{"formula": "amorphous InGaZnO4 with a low mass density of 4.75 g cm⁻³", "case": "O atom (bonded to 1 In, 1 Ga and 1 Zn; 3.42 Å from the defect) at an O vacancy (charge 0; the missing O was bonded to 1 In and 1 Ga; nearest metals In at 1.6 Å, Ga at 1.6 Å, In at 3.2 Å, Zn at 3.6 Å and Ga at 3.8 Å)", "xc": "LAK on r²SCAN geometries", "remark": "such values missed their lab check; a learned potential made the glass", "nuclear quadrupole coupling constant C_Q of ¹⁷O [MHz]": 4.08}